With DFT (r2SCAN), we obtain for Rh2Ti2Y [I4/mmm, tetragonal] a cell volume per atom of 19.0 Å3/atom.